Task: estimate the r²SCAN+rVV10 result for the band of the umbrella of CH3 bonded to O (one mode per cell) at the reacting site before the step OMe* + H* → MeOH (earlier: MeOH dissociates at a bond to H) on bare Rh(111) (1.0 nm² cell) (remark: not checked against measurements).
Answer: IR intensity per cell with the field normal to the surface 0.1 km/mol

Task: estimate the HSE06 hybrid DFT result for an O vacancy near the interface of amorphous HfO2 on amorphous Al2O3 (0.1 Å into the amorphous Al2O3 from interface 1, at a site bonded to 1 Al + 2 Hf) (remark: one site in one model).
Answer: net spin magnetic moment in charge state -1 1 μB, d_min(Hf–Hf) across the vacancy, q = -1 2.95 angstrom and Hirshfeld spin on the main spin-bearing atom, Hf, q = -1 0.47 μB

Q: What does r2SCAN meta-GGA give for a Zn atom (neighbours O at 1.97, 1.98, 2.01 and 2.02 Å; nearest metal Zn at 2.89 Å; 5.1 Å from the defect) at an O vacancy with one H 2.2 Å away (charge 0; as H on metal; the missing O was bonded to 2 Ga and 1 Zn; the metals nearest to the vacant site are Ga at 1.9 Å, Zn at 2.5 Å, Ga at 2.7 Å, Zn at 3.1 Å and Zn at 3.2 Å) in amorphous 1:1:2 indium-gallium-zinc oxide (remark: not checked against measurements; a learned potential made the glass; the isotropic part lacks core polarization; this form is never the stable one in HSE06)?
A: The ⁶⁷Zn isotropic hyperfine parameter A_iso is 20.3 MHz, the smallest-magnitude principal component of the zinc-67 hyperfine interaction is 19.2 MHz, the ⁶⁷Zn hyperfine tensor eigenvalue of second-largest magnitude is 19.5 MHz and the principal ⁶⁷Zn hyperfine coupling constant of largest magnitude is 22.1 MHz.

Task: estimate the DFT (PBEsol) result for the Σ3 (111)[1-10] symmetric tilt grain boundary in CsCl-type RhAl (pulled along its normal at 0 K with the lateral lattice held, 28-site bicrystal 4.2 Å across at its narrowest with boundaries 12 Å apart, 450 eV cutoff, strain counted from the clean bicrystal's length, tension positive).
Answer: normal stress σ_n (ε = 0%) 0.2 GPa, normal stress σ_n (ε = 3%) 8.3 GPa, normal stress σ_n (ε = 6%) 14.4 GPa, normal stress σ_n (ε = 9%) 18.8 GPa, normal stress σ_n (ε = 10.5%) 20.5 GPa and normal stress σ_n (ε = 11.25%) 21.2 GPa

Q: What does HSE06 ΔSCF on r²SCAN geometries give for an O atom (neighbours In at 2.00 Å (which has 5 O), In at 2.09 Å (5 O), In at 2.13 Å (6 O)) in indium gallium oxide (amorphous, 2 In per 1 Ga) (melt-quench model no. 7, without defects) (remark: not checked against measurements; a learned potential made the glass)?
A: The XPS chemical shift ΔE_b of the O 1s level relative to its mean in the defect-free film is -0.56 eV.

Q: What does optB88-vdW//rev-vdW-DF2 give for Si2H6 adsorbed on Si-terminated TaSi2(10-12) precovered with 7.9 CH3 per nm² (1.53 nm² cell) (remark: the same calculation in rev-vdW-DF2 missed its lab check on clean surfaces; the surface itself rearranges; an adsorbed state may be short-lived; it may split as it lands; an adsorbate has partly split; the layer has a lower arrangement that the search missed; it binds differently on the clean surface)?
A: The ΔE_ads relative to the clean surface (positive = weaker adsorption) is 0.77 eV.

Q: What does RPBE//rev-vdW-DF2 give for the reaction Ru(CH3C(O)CHC(CH2)O)(acac)* → Ru(acac)* + CH3C(O)CHC(CH2)O* on Al/Ru-terminated RuAl(110) (acac: acetylacetonate) (remark: this method puts whole depositions too far uphill)?
A: The ΔE_r (each adsorbed species calculated separately) is -0.41 eV.

Task: estimate the r²SCAN+rVV10//rev-vdW-DF2 result for SiH2I2 adsorbed on Si-terminated C54-TiSi2(111) precovered with 3.9 (Cp) per nm² (A = 1.82 nm²) (remark: the same calculation in rev-vdW-DF2 missed its lab check on clean surfaces; an adsorbed state may be short-lived; it may split as it lands; the layer has a lower arrangement that the search missed).
Answer: binding energy to the surface (negative if bound) -0.51 eV

Q: What does HSE06 on r²SCAN geometries give for an O atom (neighbours Ga at 1.89 Å (which has 4 O), Ga at 1.93 Å (4 O), Ga at 1.94 Å (4 O); 2.34 Å from the defect) at an O vacancy (charge 0; the missing O was bonded to 2 In and 2 Ga; nearest metals In at 2.0 Å, Ga at 2.0 Å, Ga at 2.4 Å, In at 2.9 Å and In at 3.4 Å) in indium gallium oxide (amorphous, 1 In per 1 Ga) (remark: such values missed their lab check; a learned potential made the glass)?
A: The nuclear quadrupole coupling constant C_Q of ¹⁷O is 6.90 MHz and the EFG tensor asymmetry is 0.28.

Q: What does r²SCAN with half a core hole give for an O atom (neighbours Zn at 2.01 Å (which has 4 O), In at 2.03 Å (4 O), In at 2.17 Å (6 O), In at 2.23 Å (6 O); 3.92 Å from the defect) at an O vacancy (charge +2; the missing O was bonded to 3 In and 1 Zn; nearest metals In at 2.3 Å, Zn at 2.4 Å, In at 2.7 Å, In at 2.8 Å and In at 3.0 Å) in indium zinc oxide (amorphous, 2 In per 1 Zn) (remark: such values missed their lab check; a learned potential made the glass; includes a lasting rearrangement of the glass)?
A: The ΔE_onset (O K-edge XAS, relative to the same atom without the defect) is 0.08 eV and the O K-edge NEXAFS centroid shift referenced to the same atom without the defect is 0.08 eV.

Task: estimate the HSE06 on r²SCAN+rVV10 geometries result for ZrO2:Al,V (3.12 and 3.12 cat%, respectively) in the monoclinic P21/c phase (σ = 0, single SQS configuration, Zr30AlVO64) (remark: not checked against measurements).
Answer: HOMO energy relative to the polar Pca2_1 phase, anion-aligned 0.03 eV and ΔE_CBM vs polar Pca21 phase (anion alignment) 0.06 eV

Task: estimate the HISS result for an interfacial N dangling bond backed by two Si and one Ga, with H added, in Si3N4 on the polar faces of Al0.25Ga0.75N (1.4 Å into amorphous Si3N4 from interface 1 (metal-polar Al0.25Ga0.75N(0001)/Si3N4)) (remark: one site in one model; the carrier is trapped on other atoms nearby; a lower structure may be missing; not checked against measurements).
Answer: detachment energy of hydrogen as a free atom, with the charge state staying at 0 4.22 eV

Q: What does r2SCAN meta-GGA give for a Ga atom (bonded to 4 O; 3.95 Å from the defect) at an O vacancy (charge 0; the missing O was bonded to 1 In and 2 Ga; nearest metals Ga at 1.3 Å, Ga at 1.4 Å, In at 2.6 Å, Ga at 3.3 Å and In at 3.7 Å) in amorphous In-Ga oxide (In:Ga = 1:5) (remark: not checked against measurements; a learned potential made the glass; with the core hole its sign may differ)?
A: The Ga 1s binding energy shift in the initial-state approximation, relative to the Ga mean in the pristine film is 0.21 eV and the initial-state gallium 1s core-electron binding energy minus that of the same atom without the defect is 0.04 eV.

Task: estimate the rev-vdW-DF2 result for the band of the bend of OH bonded to Si (the lower in wavenumber of 2 such; one mode per cell) at the reacting site after the step O-H* + HfCl4 → O-HfCl3* + HCl on α-quartz SiO2(10-10) with 7.6 vicinal silanols per nm² (1.3 nm² cell) (remark: such values missed their lab check in r2SCAN+rVV10; the product may have lower forms).
Answer: harmonic normal-mode frequency 1021 cm⁻¹

Q: What does r2SCAN meta-GGA give for Sb replacing Si at the coincidence heterointerface of the tetragonal polymorph of MoSi2, (110) face, and the Ta-terminated (0001) face of WC-prototype TaN (Γ = 1/0.71 atoms/nm², 4:9 interface supercell, twisted by 0.1°, TaN lattice strained 2.8% and 2.5%) (remark: not checked against measurements; an idealized interface, with no sites tried inside the TaN; the host has moments that may be an artifact; the conductor would break within itself first)?
A: The E_seg,FS (substitutional site in bulk MoSi2, solute on the MoSi2 fracture surface, negative if favourable) is -2.56 eV.

Task: estimate the LAK on r²SCAN geometries result for an In atom (bonded to 6 O; 3.72 Å from the defect) at interstitial H (charge -1; as H on metal; nearest metals In at 1.8 Å, In at 3.0 Å, Ga at 3.1 Å, Ga at 3.2 Å and Ga at 3.2 Å) in amorphous 1:4:1 indium-gallium-zinc oxide (remark: such values missed their lab check, which had only other elements; a learned potential made the glass; usually not the lowest form at this charge; includes a lasting rearrangement of the glass).
Answer: QCC C_Q for In-115 -134 MHz

Task: estimate the HSE06 on r²SCAN+rVV10 geometries result for a parallel bilayer of CdI2-type ZnCl2 in AbC BcA stacking (sites lettered from the bottom, anions in capitals) (remark: not checked against measurements).
Answer: calculated E_gap 6.03 eV

Q: What does HSE06 hybrid DFT give for a substitutional Sc impurity at the Mg site adjacent to a substitutional N impurity at the O site in magnesium monoxide (MgO) (ground-state configuration in each charge state) (remark: the supercell may bias an open shell's anisotropy; not checked against measurements)?
A: The ε(+1/0) − E_VBM at ΔV/V = -1.5% (hydrostatic) is 1.499 eV, the ε(+1/0) − E_VBM at ΔV/V = +1.5% (hydrostatic) is 1.517 eV, the (+1/0) transition level above the valence band maximum under -2% biaxial (001) in-plane strain, for the lowest-energy orientation is 1.446 eV, the (+1/0) transition level above the valence band maximum under +2% biaxial (001) in-plane strain, for the lowest-energy orientation is 1.502 eV, the defect level E(+1/0) − E_v in the most stable orientation, uniaxially stressed along [110] to -1% strain is 1.508 eV and the defect level E(+1/0) − E_v in the most stable orientation, uniaxially stressed along [110] to +1% strain is 1.494 eV.

Task: estimate the r2SCAN meta-GGA result for cubic BN (F-43m) doped with S on 3.12% of the N sites (2.7×10²¹ cm⁻³) (periodic dopants in the neutral charge state, lattice vectors of the r2SCAN-relaxed undoped host, spin-orbit effects omitted) (remark: not checked against measurements).
Answer: electron–dopant coupling strength (RMS matrix element × cell volume, Δk = 1.74 Å⁻¹, 0.00 eV from the CB edge) 10 eV Å³

Task: estimate the optB86b-vdW on r²SCAN geometries result for Mn migration by the interstitial mechanism in Zr (P63/mmc) (remark: not checked against measurements; activation energies built on it missed their lab check).
Answer: migration energy along [001] 0.34 eV and migration energy for three-dimensional diffusion 0.34 eV

Q: What does B3LYP-D4/C-PCM give for the aqueous cleavage of the Si-O bond of Si(OH)3-OSO2OH (a cluster model of SiO2 in sulfuric acid) by H2PO4⁻ (3 further explicit waters, etchant at 1 mol/L, associative path) (remark: this method missed its lab check)?
A: The Gibbs free energy increase at 25 °C between the two points that define the ωB97M-V barrier is 32.6 kJ mol⁻¹.

Task: estimate the TASK result for an As vacancy with extra F near the As-terminated GaAs(001)/Al2O3 interface (0.7 Å inside the GaAs from interface 1, where its top As-terminated (001) surface meets Al2O3) (remark: one site in one model; one charge is only metastable; its depth differs with its charge; the same calculation in HSE06 missed its lab check).
Answer: (+2/0) charge transition level above the VBM of GaAs -0.45 eV and (+1/0) charge transition level above the VBM of GaAs -1.29 eV

Q: What does RPBE//rev-vdW-DF2 give for the reaction (CH3)3CNH2* → CH3C(CH2)(CH3)NH2* + H* on Ru(0001) precovered with 1.3 cod per nm² (1.59 nm² cell, cod: 1,5-cyclooctadiene)?
A: The activation energy (E_a) relative to the adsorbed reactant state is 0.90 eV.

Task: estimate the r2SCAN meta-GGA result for S at the coincidence interface of Ru(0001) with Ti(0001) (one solute atom per 1.01 nm², matched at 16:13 surface cells, rotated by 13.9°, Ti strained by 2.2% and 2.2%) (remark: not checked against measurements; an idealized interface, with no sites tried inside the Ti; the conductor would break within itself first).
Answer: E_seg^FS (solute on the Ti fracture surface vs. substitutional in bulk Ru, negative if bound) -5.68 eV